First-principles data

- Pb4CdTe5 (P-6m2): r²SCAN formation energy -0.4 eV per atom
- lanthanum monogermanide (P6_3/mmc), starting prototype: NiAs: PET-MAD-S 1.6 (machine-learned potential) formation energy -0.6 eV per atom
- CaAg6Sn2 (P4/mmm): HSE formation energy -0.1 eV per atom
- LaHgPb (P6_3mc): HSE formation energy -0.6 eV per atom